DFT results

bare TiN(100), one impact of a neutral 25 eV Cl atom, incident along the normal, on a line that passes 1.08 Å from N at the top and 1.12 Å from Ti 0.2 Å below the top, slab at 0 K
functional: r2SCAN molecular dynamics
remark: not checked against measurements; the total energy wasn't well conserved; one trajectory, not a mean
energy along the normal that the reflected Cl lacks to escape: 1.29 eV
lateral kinetic energy of the reflected Cl (as it comes clear): 1.12 eV